Calculated properties

With hybrid DFT (HSE06), we obtain for monoclinic CsI₅Zn₂ (space group #5) a Debye temperature from elastic constants of 80.36 K.
With HSE06+D3, we obtain for trigonal Hf₄S₃Se₇Sn (space group #156) ([11̄00] axis strained by +1.6%, remaining dimensions unchanged) a calculated direct gap Eg,dir of 1.896 eV, a strain-induced change in total energy of 2.310 meV per atom and a uniaxial normal stress (compression negative) of 1.932 GPa.
Calculations on monoclinic Hf₄N₃ (space group #12) with PET-MAD-S 1.6 (machine-learned potential) yield a shear modulus (VRH average) of 133.0 GPa, an isotropic Young's modulus in the Voigt–Reuss–Hill (VRH) scheme of 328.0 GPa, a Poisson's ratio νH in the Hill approximation of 0.233, an aggregate compressional wave velocity VP of 5.301 km/s, an isotropic aggregate VS of 3.128 km/s and a Debye temperature from elastic constants of 436.7 K.
With GFN1-xTB (tight binding), we obtain for brookite TiO2 (space group Pbca) a hole effective mass (harmonic mean over directions) of 3.041 m₀. When TiO2 (anatase, I41/amd) is measured, the hole mass is 0.8 m_e (298 K).
Calculations on triclinic C₄H₄GaI₃N₂ (space group #2) (under an applied pressure of 4 GPa) with HSE06+D3(BJ) yield a calculated direct gap Eg,dir of 3.115 eV.
Calculations on monoclinic O₈Ti₃Zr (space group #6) (+2.4% uniaxial strain parallel to [010]) with DD-RSH-CAM yield a calculated VBM–CBM gap of 5.15 eV.
Calculations on Hf2TiFe4Ge4 (space group Immm) with MACE-MPA-0 (machine-learned potential) yield a softest optical mode frequency at q = 0 (negative if unstable) of 49.02 1/cm.
With LDA+SOC, we obtain for hexagonal FeIn₃Zr₂ (space group #194) (remark: not the ground state; doubtful) a largest atomic spin magnetic moment of 1.363 μ_B.
Calculations on UIn (space group P4/mmm) with DFT (PBEsol) yield a mass density of 13.71 g cm⁻³, a mean nearest-neighbour (NN) spacing of 2.859 angstrom, a unit-cell parameter a of 2.859 angstrom, a cell length c of 5.227 angstrom and a mean distance d_avg of the 12 nearest atoms from the In site of 3.156 angstrom.
Calculations on trigonal Hf₃Se₇TeZr (space group #156) with r2SCAN+rVV10 yield a V/N of 26.0 A^3/atom.
Calculations on Ta3N5 (space group Cmcm) (+3% uniaxial strain along [001], other dimensions held) with DFT (r2SCAN) yield a calculated VBM–CBM gap of 1.50 eV.
With LDA (VWN), we obtain for ZnO (zinc oxide) (+2.25% shear deformation between [112̄0] and [11̄00]) a calculated VBM–CBM gap of 0.70 eV. Measurements on unstrained ZnO (wurtzite, P63mc) find a band gap of 3.37 eV.